Simulation summary

According to scalar-relativistic LDA, an isolated pair of neutral Re and Au atoms (lowest electronic state found, head-on collision, by centre-of-mass energy) (remark: not checked against measurements; lacks spin-orbit coupling, which matters here) has a minimum interatomic separation R_min in a collision at 1 eV of 1.935 Å, a minimum interatomic separation R_min in a collision at 3 eV of 1.860 Å, a minimum interatomic separation R_min in a collision at 10 eV of 1.702 Å, a minimum interatomic separation R_min in a collision at 30 eV of 1.494 Å, a minimum interatomic separation R_min in a collision at 100 eV of 1.240 Å and a minimum interatomic separation R_min in a collision at 300 eV of 1.010 Å.
According to scalar-relativistic ωB97M-V, a single gas-phase pair of neutral Ag and Ta atoms (lowest electronic state found, head-on collision, vs. center-of-mass energy) (remark: not checked against measurements; lacks spin-orbit coupling, which matters here) has a minimum interatomic separation R_min in a collision at 1 eV of 2.103 Å, a minimum interatomic separation R_min in a collision at 3 eV of 1.957 Å, a minimum interatomic separation R_min in a collision at 10 eV of 1.713 Å, a minimum interatomic separation R_min in a collision at 30 eV of 1.464 Å and a minimum interatomic separation R_min in a collision at 100 eV of 1.193 Å.